Crystal, Space group, System, Theory, Result
Ge7Si5, P3m1, "Bi substituting for Si (site 4 of 5), 1 in 15", DFT-PBE, length of lattice vector a 4.007 Å; c-axis lattice parameter 19.81 Å; mean distance between the dopant and its 4 nearest neighbours 2.733 Å; ΔV_atom/V_atom 2.718 %
TiNbO4(100) surface, Cmmm, 13.2 Å slab, DFT-PBEsol, work function 4.8 eV